When a Ga atom (bonded to 1 H at 1.54 Å and 3 O at 1.87 to 1.92 Å; bonded to the added H; 2.2 Å into the amorphous SiO2 from the interface at the N face (000-1) of GaN) at interstitial H (charge -1; 3.7 Å into the amorphous SiO2 from the interface at the N face (000-1) of GaN) in a stack of SiO2 on polar-face GaN is calculated with PBEsol ΔSCF on HSE06 geometries (remark: atoms' shifts narrowly missed their lab check; one small model of the interface), the core-hole screening contribution to the Ga 2p shift with respect to the same atom in the absence of the defect is 0.13 eV.